Simulation summary

Q: What does r2SCAN meta-GGA give for the (0001) surface of GaP in R-3m (6.4 Å film)?
A: The calculated smallest direct gap is 2.318 eV.
As measured, bulk GaP (phase not stated) has a smallest direct gap of 2.76 eV (first direct optical transition).

Task: estimate the MS0 result for rhombohedral platinum nickel silicide PtNi₂Si₃(112̄0) in R3m, rhombohedral (5.6 Å film) (remark: doubtful: it includes the strain energy of another functional's geometry).
Answer: surface energy 1.7 J/m2

Task: estimate the DFT (PBEsol) result for monoclinic MnCo₃Ni₆ intermetallic in P2₁/m, monoclinic.
Answer: net magnetic moment 1.2 μB/atom

Q: What does r2SCAN meta-GGA give for the (110) surface of TiPt2Cu in P4/mmm (9.1 Å film)?
A: The work function is 4.8 eV.

Task: estimate the HISS result for monoclinic lanthanum gallium germanide La₃Ga₂Ge₄(110) in C2/m, monoclinic (12.0 Å film) (remark: doubtful: it includes the strain energy of another functional's geometry).
Answer: surface energy 0.7 J/m2

Q: What does DFT (PBEsol) give for the (110) face of tetragonal Ta₂Ru intermetallic in P4/mmm, tetragonal (9.0 Å film)?
A: The density of states within about 0.2 eV of the Fermi level is 0.926 states/eV per atom.

Q: What does r2SCAN meta-GGA give for Bi_Zn in kesterite-type copper zinc tin sulphide (1 in 4)?
A: The substitution energy is 3.1 eV.

Task: estimate the PET-OMat-S+D3(BJ) (machine-learned potential) result for As_Sn in monoclinic tin germanide SnGe₅ in Cm, monoclinic (1 in 6).
Answer: substitution energy 0.3 eV

Q: What does HSE06 hybrid DFT give for orthorhombic dicalcium stannate in Imma, orthorhombic?
A: The lattice constant a is 6.470 Å, the lattice constant b is 6.645 Å and the lattice constant c is 9.509 Å.

Q: What does HSE06 hybrid DFT give for La8Ir3Te4Se in R-3m?
A: The density of states within about 0.4 eV of the Fermi level is 0.574 states/eV per atom.

Q: What does DSH give for Sn substituting for As in AsNbO4 in P-1 (1 in 6)?
A: The calculated gap between filled and empty levels is 1.813 eV, the net spin moment of the cell is 1 μB and the largest spin moment on one atom is 0.148 μB.

Q: What does HSE06 hybrid DFT give for a neutral O vacancy in Sr2CuO2Cl2 in I4/mmm (35-atom cell, from the pure elements) (remark: doubtful: it includes the strain energy of another functional's geometry)?
A: The formation energy is 2.0 eV.

Q: What does WC give for neutral V_Te in orthorhombic SnSTe in Imma, orthorhombic (36-atom cell)?
A: The density of states within about 0.4 eV of the Fermi level is 0.264 states/eV per atom.

Q: What does PET-OMAD-S (machine-learned potential) give for monoclinic Ru₃PtZn intermetallic in C2/c, monoclinic?
A: The volume is 14 Å³/atom.

Task: estimate the r2SCAN meta-GGA result for Co2Ni3 in C2/m.
Answer: mean distance from Co to its 12 nearest neighbours 2.467 Å

Task: estimate the r2SCAN meta-GGA result for monoclinic gadolinium phosphide GdP₅(001) in P2₁/m, monoclinic (5.2 Å film) (remark: doubtful: the cells may differ in a second way, such as a distortion that only some of them made, so their differences needn't come from the stated change).
Answer: net magnetic moment 1.2 μB/atom